1. a-InGaZnO (In:Ga:Zn = 1:2:1), Ga atom (neighbours O at 1.87, 1.94, 2.00, 2.00 and 2.03 Å; nearest metal Ga at 2.95 Å; 1.85 Å from the defect) at an O vacancy (charge +1; the missing O was bonded to 3 Ga; nearest metals Ga at 1.8 Å, Ga at 1.9 Å, Ga at 2.1 Å, Zn at 2.7 Å and Ga at 3.6 Å): HSE06 on r2SCAN geometries (remark: not checked against measurements; a learned potential made the glass; this method's Ga and In couplings were 30 to 70% too small in two measured radicals; the isotropic part lacks core polarization; this form is never the stable one in HSE06) isotropic ⁶⁹Ga hyperfine coupling 52.8 MHz, principal ⁶⁹Ga hyperfine value (smallest in size) 40.4 MHz, principal ⁶⁹Ga hyperfine value (middle in size) 41.8 MHz, principal ⁶⁹Ga hyperfine value (largest in size) 76.2 MHz
2. Ga$_{2}$O$_{3}$ in the amorphous state, Ga atom (neighbours O at 1.85, 1.88, 1.89, 1.92 and 2.22 Å; nearest metal Ga at 2.80 Å; 4.99 Å from the defect) at an O vacancy (charge +1; the missing O was bonded to 3 Ga; nearest metals Ga at 1.6 Å, Ga at 2.8 Å, Ga at 2.9 Å, Ga at 3.2 Å and Ga at 3.3 Å): LAK on r2SCAN geometries (remark: not checked against measurements; a learned potential made the glass; the isotropic part lacks core polarization; this form is never the stable one in HSE06) isotropic ⁶⁹Ga hyperfine coupling 73.0 MHz, principal ⁶⁹Ga hyperfine value (smallest in size) 70.5 MHz, principal ⁶⁹Ga hyperfine value (middle in size) 70.8 MHz, principal ⁶⁹Ga hyperfine value (largest in size) 77.9 MHz
3. Ga-Zn-O in the amorphous phase (Ga:Zn at. ratio 1:1), Ga atom (neighbours O at 1.83, 1.84, 1.85 and 1.89 Å; nearest metal Zn at 2.98 Å; 4.67 Å from the defect) at an O vacancy (charge +1; the missing O was bonded to 1 Ga and 2 Zn; nearest metals Ga at 1.7 Å, Zn at 2.0 Å, Zn at 2.1 Å, Zn at 2.9 Å and Zn at 3.8 Å): LAK on r2SCAN geometries (remark: not checked against measurements; a learned potential made the glass; the isotropic part lacks core polarization; this form is never the stable one in HSE06) isotropic ⁶⁹Ga hyperfine coupling 36.7 MHz, principal ⁶⁹Ga hyperfine value (smallest in size) 34.1 MHz, principal ⁶⁹Ga hyperfine value (middle in size) 34.4 MHz, principal ⁶⁹Ga hyperfine value (largest in size) 41.6 MHz
4. amorphous InGaZnO4 of low density (5.24 g/cm³), metal with the most spin at an O vacancy holding one H (charge 0; with one electron trapped on metals): LAK on r2SCAN geometries (remark: not checked against measurements; a learned potential made the glass; the isotropic part lacks core polarization; such forms are almost never the stable ones; most sites may ionize in a larger cell; some sites aren't minima in HSE06) isotropic ⁶⁹Ga hyperfine coupling (mean over 5 sites where that is Ga) 1928 MHz, isotropic ⁶⁹Ga hyperfine coupling (lowest of 5 sites where that is Ga) 851 MHz, isotropic ⁶⁹Ga hyperfine coupling (highest of 5 sites where that is Ga) 4316 MHz, scatter (1σ) of the isotropic ⁶⁹Ga hyperfine coupling (over 5 sites where that is Ga) 1400 MHz
5. Ga-Zn-O in the amorphous phase (Ga:Zn at. ratio 2:1), Ga atom (neighbours O at 1.89, 1.91 and 1.93 Å; nearest metal Zn at 2.81 Å; 2.07 Å from the defect) with the most spin in its sphere at an O vacancy holding one H (charge 0; as H on metal; the missing O was bonded to 2 Ga and 1 Zn; nearest metals Ga at 1.7 Å, Ga at 2.1 Å, Zn at 2.2 Å, Ga at 3.1 Å and Ga at 3.3 Å): LAK on r2SCAN geometries (remark: not checked against measurements; a learned potential made the glass; it may ionize in a larger cell; the isotropic part lacks core polarization; this form is never the stable one in HSE06) isotropic ⁶⁹Ga hyperfine coupling 3535 MHz, principal ⁶⁹Ga hyperfine value (smallest in size) 3467 MHz, principal ⁶⁹Ga hyperfine value (middle in size) 3468 MHz, principal ⁶⁹Ga hyperfine value (largest in size) 3670 MHz
6. Ga-Zn-O in the amorphous phase (Ga:Zn at. ratio 5:1), Ga atom (neighbours O at 1.80, 1.83, 1.88 and 1.90 Å; nearest metal Ga at 3.06 Å; 4.47 Å from the defect) at an O vacancy (charge +1; the missing O was bonded to 3 Ga; nearest metals Ga at 1.7 Å, Ga at 1.7 Å, Ga at 1.9 Å, Ga at 3.2 Å and Zn at 3.3 Å): LAK on r2SCAN geometries (remark: not checked against measurements; a learned potential made the glass; the isotropic part lacks core polarization; this form is never the stable one in HSE06) isotropic ⁶⁹Ga hyperfine coupling 175 MHz, principal ⁶⁹Ga hyperfine value (smallest in size) 167 MHz, principal ⁶⁹Ga hyperfine value (middle in size) 168 MHz, principal ⁶⁹Ga hyperfine value (largest in size) 191 MHz
7. a-InGaZnO (In:Ga:Zn = 1:3:2), Ga atom (neighbours O at 1.81, 1.84, 1.86 and 1.87 Å; nearest metal Ga at 3.11 Å; 4.71 Å from the defect) at an O vacancy holding one H (charge 0; as H on metal; the missing O was bonded to 2 Ga and 1 Zn; nearest metals Ga at 1.6 Å, Ga at 1.9 Å, Zn at 2.2 Å, Ga at 3.2 Å and Ga at 3.3 Å): LAK on r2SCAN geometries (remark: not checked against measurements; a learned potential made the glass; the isotropic part lacks core polarization; this form is never the stable one in HSE06) isotropic ⁶⁹Ga hyperfine coupling 43.0 MHz, principal ⁶⁹Ga hyperfine value (smallest in size) 40.4 MHz, principal ⁶⁹Ga hyperfine value (middle in size) 40.9 MHz, principal ⁶⁹Ga hyperfine value (largest in size) 47.6 MHz
8. a-InGaZnO (In:Ga:Zn = 1:4:1), Ga atom (neighbours O at 1.82, 1.85, 1.86 and 1.89 Å; nearest metal Ga at 3.14 Å; 4.35 Å from the defect) at an O vacancy (charge +1; the missing O was bonded to 1 In and 2 Ga; nearest metals In at 1.2 Å, Ga at 2.6 Å, Ga at 3.1 Å, Ga at 3.3 Å and Zn at 3.4 Å): HSE06 on r2SCAN geometries (remark: not checked against measurements; a learned potential made the glass; this method's Ga and In couplings were 30 to 70% too small in two measured radicals; the isotropic part lacks core polarization; this form is never the stable one in HSE06) isotropic ⁶⁹Ga hyperfine coupling 38.7 MHz, principal ⁶⁹Ga hyperfine value (smallest in size) 35.7 MHz, principal ⁶⁹Ga hyperfine value (middle in size) 36.2 MHz, principal ⁶⁹Ga hyperfine value (largest in size) 44.3 MHz